Simulation summary

Crystal & Symmetry & Functional & Remark & Result \\
\hline
CdPtEu & #62 & r2SCAN & - & ωp 3.32 eV; RMS Fermi velocity 4.16 ×10⁵ m/s; bulk resistivity × electron mean free path 21.2 ×10⁻¹⁶ Ω m²; minimum plasma frequency 3.12 eV; ħω_p (max) 3.62 eV; resistivity–mean free path product along the best axis 17.8 ×10⁻¹⁶ Ω m² \\
AgPd9Mg2 & #123 & r2SCAN & - & unscreened free-carrier plasma energy ħω_p 5.06 eV; lowest bare plasma energy over all polarisations 5.00 eV; −Re(ε)/Im(ε) at a wavelength of 633 nm 0.57; αs (opaque sample) 30 %; visible light transmittance of a 10 nm film 27 %; width of the hyperbolic frequency range 0.00 eV \\
Mn2ZnTe4 & #227 & r2SCAN+rVV10 & - & Bader partial charge averaged over Zn sites 0.56 e; Bader partial charge averaged over Mn sites 0.97 e; Bader partial charge averaged over Te sites -0.62 e \\
K2BeO2 & P21/c & r2SCAN shifted to the HSE06 gap & - & RI at 589 nm (along a) 1.61; b-axis refractive index at 589 nm 1.62; refractive index along c* at a wavelength of 589 nm 1.62 \\
GaZn4Ag & #216 & r2SCAN & - & silver 4d occupation number per atom 9.8; occupied Ag 4d band centre relative to EF -5.16 eV; zinc 3d occupation number per atom 10; occupied Zn 3d band centre relative to EF -8.12 eV; gallium 4s occupation number per atom 1.7; occupied Ga 4s band centre relative to EF -5.90 eV \\
Pt2RhV & #40 & r2SCAN & - & Bader partial charge averaged over V sites 1.39 e; Bader partial charge averaged over Rh sites -0.23 e; Bader partial charge averaged over Pt sites -0.58 e \\
HfVO4F & C2/m & r2SCAN & - & energy above the convex hull 10 meV per atom; cohesive energy 6.53 eV per atom; density 5.58 g cm⁻³; formation energy E_f calculated with spin–orbit coupling (SOC) -3.205 eV per atom \\
Mo3VSe8 & #187 & r2SCAN+rVV10 & - & enthalpy of formation -0.78 eV per atom \\
FeZr3Ge3 & #12 & r2SCAN & - & atomic volume 17.7 Å^3/atom \\
CoTeO3 & Pnma & HSE06 & - & calculated Eg (direct) 3.87 eV; calculated band gap in the presence of spin-orbit coupling 3.82 eV \\
NbPd2Cu & I4/mmm & r2SCAN & - & niobium 4d occupation number per atom 4.2; occupied Nb 4d band centre relative to EF -3.03 eV; palladium 4d occupation number per atom 9.2; occupied Pd 4d band centre relative to EF -4.04 eV; copper 3d occupation number per atom 9.7; occupied Cu 3d band centre relative to EF -3.22 eV \\
Ca2FePtO6 & P21/c & r2SCAN+U & - & shear modulus G 74.7 GPa; Young's modulus 196 GPa; lateral contraction ratio ν 0.31; density 6.23 g cm⁻³; inverse volume compressibility 172 GPa; elastic anisotropy (universal index) 0.13 \\
orthorhombic barium disilicide & #62 & r2SCAN & - & energy spacing of the two uppermost valence bands 0.07 eV \\
Hf2Rh3Al & P-3m1 & r2SCAN & - & atomic volume 16.0 Å^3/atom \\
Cu3Ag4F10 & #71 & r2SCAN+U & - & mean Ag Bader volume 19.0 Å3; mean Cu Bader volume 8.1 Å3; mean F Bader volume 12.0 Å3 \\
Y3As2Se & Immm & r2SCAN & - & N(EF) 0.26 per eV per atom \\
CuY2Ge2 & #12 & r2SCAN & - & atomic volume 20.2 Å^3/atom \\
Ni3Mg2Sb & #166 & r2SCAN & - & CIELAB lightness L* 77; CIE a* 5; yellowness (b*) 3; CIELAB chroma C* 6 \\
antimony sulfobromide (SbSBr) & #62 & r2SCAN+rVV10 & - & Bader partial charge averaged over Sb sites 1.34 e; Bader partial charge averaged over S sites -0.80 e; Bader partial charge averaged over Br sites -0.54 e \\
I-type Ir2YbSi2 & - & r2SCAN & - & mean Yb Bader volume 14.7 Å3; mean Ir Bader volume 21.6 Å3; mean Si Bader volume 11.9 Å3 \\
TbLiK2Cl6 & #14 & r2SCAN+rVV10 & 4f levels left out & calculated Eg (direct) 5.86 eV \\
Na3Tl3CaBr8 & R-3m & r2SCAN+rVV10 & - & mean Na Bader volume 9.7 Å3; mean Tl Bader volume 32.5 Å3; mean Ca Bader volume 13.7 Å3; mean Br Bader volume 40.8 Å3 \\
InRhRuZr & #216 & r2SCAN & - & enthalpy of formation -0.71 eV per atom \\
Pt2CuGa3 & R-3c & r2SCAN & - & platinum 5d occupation number per atom 9.0; occupied Pt 5d band centre relative to EF -3.85 eV; copper 3d occupation number per atom 9.7; occupied Cu 3d band centre relative to EF -3.43 eV; gallium 4s occupation number per atom 1.3; occupied Ga 4s band centre relative to EF -6.45 eV \\